First-principles data

HSE gives Cs4TaIn5P8 in I222, No. 23 a theoretical least direct gap of 1.96 eV.